LC-ωPBE-D3(BJ)/SMD//B3LYP-D4 gives the Si-N cleavage reaction in the SiN_x wet etch by aqueous H3PO4 (model cluster Si(NHSiH3)(NH2)2-NH2) (explicit solvation by 3 further H2O, 1 mol dm⁻³ etchant, by an associative mechanism) (remark: this method missed its lab check) a relative Gibbs energy of intermediate 4 (adduct, 25 °C, separated reactants taken as zero) of -63.1 kJ/mol and a Gibbs energy change from the separated reactants to the fifth intermediate (adduct) at 25 °C of -115.2 kJ/mol.
ωB97M-V/C-PCM//B3LYP-D4 predicts that the rupture of the Si–N linkage of Si(NH2)F2–N(SiH3)2 (a molecular model of silicon nitride) by H3PO4 and H3O⁺ acting together in water (3 extra explicit H2O, [preassociated etchant] = 1 M, associative mechanism) (remark: this method missed its lab check) has a relative Gibbs energy of intermediate 4 (adduct, 25 °C, separated reactants taken as zero) of -46.5 kJ/mol, a ΔG of TS5 (Si–N cleavage) vs. separated reactants at 25 °C of -12.0 kJ/mol and a G_rel of the product complex (25 °C, reference: infinitely separated reactants) of -56.4 kJ/mol.
r²SCAN-D4/SMD//B3LYP-D4 gives aqueous Si–N bond breaking in SiF3–N(SiH3)2 (model cluster for silicon nitride) by HOAc (explicit solvation by 3 further H2O, 1 mol dm⁻³ etchant, by an associative mechanism) (remark: this method missed its lab check) a relative Gibbs energy of intermediate 4 (adduct, 25 °C, separated reactants taken as zero) of 0.8 kJ/mol, a relative Gibbs free energy of TS5 vs. separated reactants (Si–N cleavage with H transfer, 25 °C) of 9.6 kJ/mol and a G_rel of the product complex (25 °C, reference: infinitely separated reactants) of -4.5 kJ/mol.
ωB97M-V/C-PCM//B3LYP-D4 predicts that the aqueous oxidation of the Ge-Sn bond of GeF3-SnH3 (a cluster model of GeSn) by HO2⁻ (3 further explicit waters, etchant at 1 mol/L, multistep oxidation) (remark: this method missed its lab check) has a Gibbs energy of the fourth intermediate relative to the separated reactants (with the bond broken and nothing in its place, 25 °C) of -68.3 kJ/mol and a G_rel of the product complex (25 °C, reference: infinitely separated reactants) of -439.9 kJ/mol.